Compound, Space group, System, Theory, Result
lanthanum arsenate, I41/amd, -, hybrid DFT (HSE06), calculated smallest direct gap 6.13 eV
Zn2SnSiAs4, I-4, -, Boltzmann equation in r2SCAN, "wave-like tunneling fraction of the lattice thermal conductivity at 300 K from the Boltzmann transport equation with r2SCAN 0.60 %; κL,max/κL,min at 300 K (r2SCAN, BTE) 1.04; lowest directional κL at 300 K (r2SCAN, phonon BTE) 14.59 W/m-K; mean relative phonon linewidth at 300 K (BTE, r2SCAN) 0.63 %; BTE-calculated mean phonon thermal conductivity κph at 300 K using the r²SCAN functional 14.94 W/m-K"
Sc4SiN3, P63/mmc, -, DFT (r2SCAN), "ratio of the second-largest to the largest principal plasma energy 1; solar absorptance of a flat surface 52 %; T_vis (daylight, 10 nm thick film) 50 %; −ε1/ε2 at 633 nm 0.15; R at 633 nm 44 %; difference in %R between polarizations (λ = 633 nm) 31 points"
SrCeHf2O7 (strontium cerium hafnium oxide), Imma, -, DFT (r2SCAN), bulk modulus B 165 GPa
ordered Hg0.5Cd0.5Te, I-42d, -, DFT (r2SCAN), volumetric mass density 6.67 g/cm^3; formation energy ΔEcp relative to the most competing phases 5 meV per atom; E_coh per atom 1.90 eV atom⁻¹
SiO2, I-42d, temperature: 600, DFT (r2SCAN), "κL along the highest-κ direction at 600 K (r2SCAN, BTE) 4.91 W/m-K; isotopically pure average lattice thermal conductivity at 600 K (r2SCAN, BTE) 4.89 W/m-K; four-phonon scattering fraction for heat-carrying modes at 600 K from the Boltzmann transport equation with r2SCAN 42.0 %; MFP below which phonons contribute 50% of κ_lat at 600 K (r²SCAN, BTE) 2.9 nm; κL along a at 600 K (BTE, r2SCAN) 4.91 W/m-K; BTE-calculated b-direction phonon thermal conductivity κph at 600 K in r2SCAN 4.91 W/m-K"
ZnGa2GeP4, I-4, (121) surface plane, DFT (r2SCAN), surface formation energy 0.94 J m-2
CuPd4O5, C2/c, -, r2SCAN+U, largest atom-resolved magnetic moment 0.63 μ_B; magnetization 0.00 T; energy change from FM to the most stable non-FM ordering -21.3 meV per magnetic atom